In5P3Bi2 (I-4m2), Si substituting for In (site 3 of 3), 20% Si; DFT-PBEsol; average DOS within approximately ±0.4 eV of the Fermi level 0.140 states/eV per atom
SiC (carborundum) (C2, no. 5); DFT (r2SCAN); average DOS within approximately ±0.4 eV of the Fermi level 0.186 states/eV per atom